Calculated properties

| crystal | symmetry | case | theory | remark | result |
|---|---|---|---|---|---|
| gallium(III) antimonide (GaSb) | - | interstitial H atom, defects of charge +1 at 1 × 10²⁰ cm⁻³, no scattering by free electrons or holes | r2SCAN + T-matrix and Boltzmann transport | this method missed its lab check on dopants that give free carriers; the defect's scattering is probably a little low; rough, as an atom is too loosely held to be harmonic | lattice thermal conductivity at room temperature with defect scattering from force-constant changes only (defect mass neglected) 26.0 W/mK |
| chlorinated monoclinic HfO2(-111), with 9.2 Cl per nm² | - | ligand transfer Cl* + HBr → Br* + HCl, which hands Br to a top Hf atom (originally bonded to 4 O and 3 Cl), 1.31 nm² cell | rev-vdW-DF2//r2SCAN+rVV10 | r2SCAN+rVV10 missed its lab check on barriers; a lower path may exist; includes the strain of a crowded layer | activation energy from the adsorbed state 1.42 eV; transition-state energy relative to the separated reactants 1.22 eV; highest overall barrier between any state and a later state, with the desorption step counted 1.42 eV |
| titanium disilicide (TiSi2) | #70 | random substitution of titanium by vanadium, 11.9 defects per 100 lattice sites, i.e. 36% of the Ti sublattice | PBEsol | - | atomic RMSD from ideal lattice sites 0.03 angstrom; maximum principal strain relative to the perfect crystal at equal volume, in any cell, ±2 percentage points 0.4 % |
| (101)-oriented α-cristobalite SiO2 with a single-silanol surface concentration of 4.9 × 10¹⁴ cm⁻² | - | C atom (bonded to 3 H and C; one of 8 alike) of intact adsorbed Zr(OiPr)4, adsorbed at an areal density of 0.61/nm² | PBEsol ΔSCF on r2SCAN+rVV10 geometries | not checked against measurements; at best metastable, as a reacted form is lower | core-level C 1s binding-energy shift (relative to C bonded to 3 H and C in gaseous Zr(OiPr)4) -0.16 eV |
| AlH3(N(CH3)3) adsorbed on Ir(111) precovered with 2.5 Me-amd per nm² | - | 1.61 nm² cell, Me-amd: N,N'-dimethylacetamidinate | RPBE//rev-vdW-DF2 | the same calculation in rev-vdW-DF2 missed its lab check on clean surfaces; it may split as it lands; the clean surface's cell may differ in width | ΔΔE_ads vs. clean surface (positive = weaker binding) 1.78 eV |
| reaction ScCp2Cl* → ScCpCl* + (Cp)* on Al/Sc-terminated Al3Sc(111) precovered with 10.3 Sc per nm² | - | 2.03 nm² of surface per periodic cell | optB88-vdW//rev-vdW-DF2 | the same calculation in rev-vdW-DF2 missed its lab check on clean surfaces' barriers; the program warned about an electronic state; an adsorbed state may be short-lived; it may split as it lands; DFT didn't follow the whole path | activation energy from the adsorbed reactant 0.42 eV |
| a-In–Ga–Zn–O with cation ratio In:Ga:Zn = 10:1:1 | - | O atom (bonded to 4 In at 2.04 to 2.24 Å), defect-free, melt-quenched sample 6 | r2SCAN with semicore states | such values missed their lab check; a learned potential made the glass | NQCC C_Q for ¹⁷O -1.35 MHz |
| reaction Ta(Cp)* + H* → Ta* + CpH* on N-terminated ε-TaN(10-11) | - | - | rev-vdW-DF2 | this method puts whole depositions too far uphill | ΔE of reaction with adsorbates at infinite separation 1.95 eV |
| trimolybdenum silicide (Mo3Si) | #223 | diffusion of interstitial Al | r2SCAN | - | Bader charge of Al in the lowest-energy configuration 1.48 e; μ(Al) in the lowest-energy state 0 Bohr magnetons; defect relaxation volume in the ground state 22.8 Å^3; shortest Al-Si distance in the lowest-energy state 2.42 angstrom; shortest Al-Mo distance in the lowest-energy state 2.65 angstrom |
| Cu | Fm-3m | free-standing 1.14 nm thick (110) film, 9 atomic layers, with 5.5 N atoms/nm² adsorbed in an ordered layer on the top face | PBEsol on rescaled r2SCAN geometries | - | Fermi-level DOS normalized per conductor atom 0.378 states/(eV atom) |
| a-In–Ga–Zn–O with cation ratio In:Ga:Zn = 2:1:3 | - | O atom (bonded to 1 In and 2 Zn; 2.81 Å from the defect) at interstitial H (charge -1; as a hydroxyl; nearest metals Zn at 2.2 Å, In at 2.4 Å, In at 2.6 Å, Zn at 2.7 Å and Zn at 2.8 Å) | r2SCAN | such values missed their lab check; a learned potential made the glass; it may ionize in a larger cell; metals trap two of the electrons, and in HSE06 such forms are almost never as stable as charge +1 | NQCC C_Q for ¹⁷O 4.03 MHz; ηQ 0.59 |
| Al4Sb3As | #215 | Pb substituting for Al, ordered alloy, under the most favorable growth conditions for the defect, Δμ_Pb = -0.07 eV and Δμ_Al = -0.48 eV relative to the elemental phases | r2SCAN+rVV10 with HSE06 band edges | not checked against measurements | formation energy (charge +1, Fermi level at VBM) 0.19 eV; formation energy (charge 0, Fermi level at VBM) 1.19 eV; formation energy (charge -1, Fermi level at VBM) 2.52 eV; defect formation enthalpy with the Fermi energy at midgap 0.90 eV |
| TiN/o-Hf0.5Zr0.5O2/TiN stack in short circuit ((001)-oriented Pca2_1 film, Ti-terminated (111) electrodes) | - | 8 cation planes thick, ordered alloy, rock-salt TiN strained to fit the film, single domain, polarization counted from cubic fluorite, with Ge in place of all the outermost cations at its top interface, polarized toward the top interface | spin-polarized r2SCAN+rVV10 on geometries relaxed without spin | the same calculation in HSE06 missed its lab check; an interface reacted | Φn (P pointing away from the interface) 1.02 eV; Φn (P pointing toward the interface) 1.71 eV; hole injection barrier at the electrode from which the polarization points away 3.63 eV; p-type Schottky barrier with polarisation pointing towards the interface 2.93 eV |
| a-In–Ga–Zn–O with cation ratio In:Ga:Zn = 1:4:1 | - | Ga atom (bonded to 4 O at 1.81 to 1.86 Å), defect-free, melt-quenched sample 4 | LAK on r2SCAN geometries | such values missed their lab check; a learned potential made the glass | ⁷¹Ga quadrupole coupling C_Q (eQV_zz/h) -14.9 MHz |
| [WO2(C6H4NO2)(OH)2]⁻(aq) | - | distorted octahedral, singlet, ligand bound by 1 carboxyl O and 1 ring N; ligand, in any protonation state: picolinate | ωB97M-V/SMD//B3LYP-D4 with no outer waters | - | WBI of the W–O bond to the ligand's carboxyl group 0.31; Wiberg bond order between tungsten and the coordinated ring nitrogen 0.25; smallest Wiberg bond order between W and an oxo ligand 1.59; maximum tungsten–oxo bond order (Wiberg) 1.61; smallest Wiberg bond order among the W–OH bonds 0.71; WBI_max(W–OH) 0.72 |
| Al(CH3)2Cl adsorbed on the Al-terminated Al3Ti(110) surface precovered with 17.1 Al atoms/nm² | - | 1.4 nm² of surface per periodic cell | rev-vdW-DF2 | this method missed its lab check on clean surfaces; an adsorbate has partly split; an adsorbed state may be short-lived | ΔΔE_ads vs. clean surface (positive = weaker binding) 0.12 eV |
| CH3-terminated Si(111) (one CH3 per surface Si atom) | - | surface Si atom (bonded to 3 Si, and to O of the adsorbate; 2.0 Å below the adsorbate-free surface's top heavy atom) beside reacted N2O (turned into CH3N2O (with CH3 from the slab, on Si)), adsorbed at an areal density of 0.87/nm² | r2SCAN ΔSCF on r2SCAN+rVV10 geometries | other products may be lower | BE(Si 2p3/2) relative to E_vac of the surface prior to adsorption (single-line experimental calibration) 103.95 eV; Si 2p3/2 relative binding energy (substrate line set to zero) 0.90 eV; Si 2p3/2 initial-state shift vs. the substrate line 0.63 eV; final-state relaxation term in BE(Si 2p3/2) − BE(substrate Si 2p3/2) 0.27 eV |
| reaction SiF2N(CH3)2* → SiFN(CH3)2* + F* on Si-terminated ZrSi2(021) (axes c < a < b) | - | - | harmonic transition-state theory on optB88-vdW//rev-vdW-DF2 | the same calculation in rev-vdW-DF2 missed its lab check on barriers | decadic logarithm of the forward rate coefficient in s⁻¹ at 200 °C -0.2; decadic logarithm of the forward rate coefficient in s⁻¹ at 300 °C 2.0; decadic logarithm of the forward rate coefficient in s⁻¹ at 400 °C 3.6; log10 kb (s⁻¹ per site, unit coverages) at 300 °C 3.7 |
| the reaction HfI4(g) + 5 SiHCl3(g) → HfSi(s) + 4 SiCl3I(g) + H2(g) + 3 HCl(g) | - | - | RPBE//rev-vdW-DF2 | this method missed its lab check, putting depositions too far uphill | electronic reaction energy ΔEr 3.65 eV; free energy change of the reaction at 200 °C, 1 bar of each gas 2.56 eV; free energy change of the reaction at 300 °C, 1 bar of each gas 2.35 eV; free energy change of the reaction at 400 °C, 1 bar of each gas 2.15 eV |
| gallium mononitride (GaN) | - | Be substituting for Ga adjacent to a vacant N site, charge +2, Cs symmetry, local vibrational mode: the 5th highest of 5, in a phonon gap | r2SCAN | its lab check passed, but had no case like this | harmonic ¹⁴N → ¹⁵N isotope shift for an N atom 1.71 Å from the defect Be atom -5.3 1/cm |
| CH3CH(CH2)NCHCHNCH(CH3)CH3* → CH3CH(CH3)NCHCHNC(CH2)CH3* + H* on the Al-terminated NiAl(100) surface | - | - | harmonic transition-state theory on r2SCAN+rVV10//rev-vdW-DF2 | the same calculation in rev-vdW-DF2 missed its lab check on barriers | decadic logarithm of the forward rate coefficient in s⁻¹ at 200 °C 5.7; decadic logarithm of the forward rate coefficient in s⁻¹ at 300 °C 7.0; decadic logarithm of the forward rate coefficient in s⁻¹ at 400 °C 7.9; log10 kb (s⁻¹ per site, unit coverages) at 300 °C 6.3 |
| 3C-SiC | F-43m | Al on Si's site next to a vacancy of C, 3C polytype, charge 0, spin 1/2, about Cs symmetry, nucleus: Si with 3 C at 1.87 to 1.90 Å, with the most spin | PBEsol on HSE06 geometries | another electronic state than HSE06's; the isotropic part lacks core polarization | A_iso(²⁹Si) -31.9 MHz; ²⁹Si anisotropic hyperfine parameter b (with A∥ = a + 2b) -4.96 MHz |
| unmodified silver (111) | - | ordered monolayer of the amine C10H6F17N (R-NH2 → RNH2*, R = 1H,1H,2H,2H-perfluorodecyl) | BEEF-vdW on rev-vdW-DF2 geometries | this kind of calculation missed its lab check | surface coverage that minimizes the energy per molecule (out of 2.32, 2.78 and 3.47) 3.47 molecules/nm² |
| orthorhombic Pca2_1 Hf0.5Zr0.5O2 with Al and Gd on 3.12% and 3.12% of the cation sites and compensating V_O on 1.56% of the O sites | - | stress-free, Hf15Zr15AlGdO63 SQS supercell, one configuration | r2SCAN+rVV10 | - | εr^S (static, mean) 23.2; εaa(0) at fixed strain, a being the long axis 19.4; static dielectric tensor component ε22 at constant strain 24.7; low-frequency dielectric constant along [001], the polar axis, at constant strain 25.4 |